DFT results

| Formula | Space group | Case | Method | Remark | Result |
|---|---|---|---|---|---|
| Pd2Si | P-62m | Pt migration by the interstitial mechanism | PBEsol on r2SCAN geometries | not checked against measurements | relative energy of the true interstitial configuration, referenced to the most stable configuration with the atom on a host site 0.07 eV |
| a-SiO2 terminated by OH at an areal density of 4.1 nm⁻² | - | loss peak (mostly the O-H stretch of OH bonded to Si) in the infrared difference spectrum (after less before, reacting groups only, field normal to the surface, 20 cm-1 line width) of the step (O)2Hf(NEtMe)2* + H2O → (O)2Hf(NEtMe)(OH)* + HNEtMe (earlier: Hf(NEtMe)4 binds at O-H and loses NEtMe as HNEtMe, then the grafted group loses NEtMe as HNEtMe to another O-H), lateral cell size 1.5 nm² | r2SCAN+rVV10 | such values missed their lab check in r2SCAN+rVV10; one small patch, and a learned potential made the glass; the product may have lower forms | wave number (harmonic) 3828 cm^-1 |
| cubic In2O3 | - | defect pair of Ga at the In position and Zn at the In position, charge -1, on the In site with 6 O at 2.18 Å and the In site with 6 O at 2.13 to 2.23 Å, atom: O with 1 Ga at 1.99 Å, 2 In at 2.12 to 2.19 Å and 1 Zn at 2.30 Å, 2.0 Å from the defect | PBEsol ΔSCF on r2SCAN geometries | such values missed their lab check | O 1s core-level binding energy shift from the defect-free crystal -0.70 eV |
| a-InZnO (In:Zn = 5:1) | - | In atom (bonded to 5 O; 2.87 Å from the defect) at interstitial H (charge +1; as a hydroxyl; nearest metals In at 2.6 Å, In at 2.8 Å, In at 2.9 Å, In at 2.9 Å and In at 3.1 Å) | HSE06 on r2SCAN geometries | such values missed their lab check, which had only other elements; a learned potential made the glass | QCC C_Q for In-115 -272 MHz |
| intermetallic HfAl | Cmcm | one excess Hf atom, on an Al site, having kicked out the Al atom | LAK + defect scattering theory | not checked against measurements; less reliable, as a host atom has left its site; may depend on the cell's size | Δρ_0,avg/c in the dilute limit 47.9 μΩ cm per at.% |
| the gas-phase ligand exchange TiH3Br + SiH4 → TiH4 + SiH3Br | - | - | PBE0-D3(BJ)//ωB97X-D3(BJ) | not checked against measurements | Δ_rH(298 K) 128.9 kJ mol⁻¹ |
| HF2⁻ etching of the Sn–O bond in Sn(OH)3–OGa(OH)2(H2O) in aqueous solution, as a cluster model of an oxide of In, Ga, Zn or Sn such as IGZO or ITO | - | extra explicit waters: 3, etchant: 1 M, path: new group binds to the metal first | ωB97M-V/SMD//B3LYP-D4 | this method missed its lab check; the metal has fewer neighbors than in many solids, so may react far more easily than its film; the metal may hold too few waters; ωB97M-V's barriers on metals are below measured ones; forms with a further bridge, which can be much lower, were left out | activation free energy at 25 °C (largest rise from the reactants or any earlier minimum) 38.4 kJ mol⁻¹; lg(k/s⁻¹) per bond from Eyring theory at 25 °C and c(etchant) = 1 mol/L 6.1 |
| amorphous phase of In-Ga-Zn-O with 3:2:1 cation stoichiometry | - | Ga atom (bonded to 4 O; 3.14 Å from the defect) at an O vacancy (charge 0; the missing O was bonded to 1 In and 2 Ga; nearest metals In at 1.7 Å, Ga at 1.8 Å, Ga at 2.6 Å, Ga at 3.1 Å and In at 3.8 Å) | r2SCAN | not checked against measurements; a learned potential made the glass; with the core hole its sign may differ | initial-state contribution to the Ga 1s binding energy shift from the average over Ga atoms in the defect-free film -0.49 eV; ΔE_B(Ga 1s, initial state) with respect to the same site in the defect-free cell -0.10 eV |
| reaction TiCpCl3(g) + 3 SiH4(g) → TiSi2(s) + CpH(g) + SiCl2(g) + 5 H2(g) + HCl(g) | - | - | ωB97M(2) with measured sublimation enthalpies and rev-vdW-DF2's formation energy of the solid | the same calculation in ωB97M-V missed its lab check | reaction enthalpy at 298 K 2.40 eV |
| first saddle point along the Ta–O bond-breaking path for TaO(OH)2-OTaO(OH)2 (Ta2O5 cluster model) + F⁻ in water | - | 2 further explicit waters, etchant at 1 mol/L, a path on which the metal first binds the new group; at this point: Ta-F forms | B3LYP-D4/C-PCM | - | Ta-O bond distance (bond to the leaving group) 1.884 Å; modulus of the imaginary frequency ω_i 74 cm^-1; incipient Ta–F bond length 2.915 Å; attack angle relative to the bond to the leaving group 76 ° |
| Ag segregated to the coincidence interface between Mo(110) and TiN(001) | - | on the most open Mo position, 1 solute per 0.84 nm², 12:10 surface-cell ratio, 26.2° in-plane rotation, TiN under -1.9% and -4.1% strain | r2SCAN | not checked against measurements; an idealized interface, with no sites tried inside the TiN | solute segregation energy, referenced to a substitutional site in bulk Mo (negative values favour segregation) -0.97 eV |
| clean AlN(000-1)-(2×2) surface with Al adatoms | - | reaction B(C2H5)3(g) → B(C2H5)2* + C2H5* (dissociative adsorption; B(C2H5)2 goes to the N rest atom and C2H5 to the Al adatom) at an adatom and the nearest rest atom (bare Al and bare N), 1.00 nm² slab cell | rev-vdW-DF2//r2SCAN+rVV10 | not checked against measurements | adsorption energy prior to reaction, negative for binding -1.35 eV; energy change on going from the separated reactants to the product -2.78 eV |
| a-InGaO (In:Ga = 2:1) | - | O atom (bonded to 2 In and 1 Ga; 3.45 Å from the defect) at interstitial H (charge +1; as a hydroxyl; nearest metals In at 2.3 Å, Ga at 2.4 Å, Ga at 2.7 Å, In at 3.0 Å and In at 3.2 Å) | HSE06 on r2SCAN geometries | such values missed their lab check; a learned potential made the glass | electric quadrupole coupling constant C_Q of the O-17 nucleus 6.28 MHz |
| sapphire (Al2O3) | - | defect pair of Ge at the Al position and Zr at the Al position, charge -1, spin 1/2, about C3 symmetry, nucleus: Zr with 6 O at 2.01 to 2.18 Å, part of the defect, 2.68 Å from the atom with the most spin | DD-PBE0 on HSE06 geometries | the isotropic part lacks core polarization | anisotropic component (A∥ − A_iso)/2 of the ⁹¹Zr hyperfine tensor -7.40 MHz |
| Cl_Cu substitutional defect at the Σ5(210)[001] STGB in fcc Cu | - | chlorine at an areal density of one atom per 0.14 nm² of interface, tensile loading normal to the interface at 0 K, no transverse strain allowed, 30-site bicrystal with a minimum width of 3.6 Å and interfaces 12 Å apart | r2SCAN | not checked against measurements; the boundary with Cl gave way in part first, so it may depend much on the loading steps | change in ideal tensile strength relative to the clean grain boundary -48.3 % |
| interstitial H in a non-crystalline In-Sn-Zn mixed oxide (In:Sn:Zn = 3:1:2 by moles of metal) | - | Δμ = 0 relative to ½H2, E_F = CBM, sample 3 with 145 atoms | HSE06 | a learned potential made the glass; not checked against measurements | formation energy of the most favorable site in the +1 charge state -1.34 eV; formation energy E_f at the most favorable site for charge -1, with the -1 state restricted to the hydride 1.21 eV; minimum formation energy across sites in the -1 charge state (O–H configuration with two electrons trapped nearby) 0.23 eV |